| crystal | space group | system | method | Bader charge of Mg (at the transition state) [e] | magnetic moment of Mg (at the transition state) [μB] | relaxation volume (at the transition state) [Å³] | shortest Mg-Au distance (at the transition state) [Å] | shortest Mg-Al distance (at the transition state) [Å] |
|---|---|---|---|---|---|---|---|---|
| cubic intermetallic AuAl2 | Fm-3m | magnesium diffusing by the vacancy mechanism, replacing aluminum, with an aluminum-site vacancy as its partner | r2SCAN meta-GGA | 1.58 | 0 | 6.2 | 2.67 | 3.02 |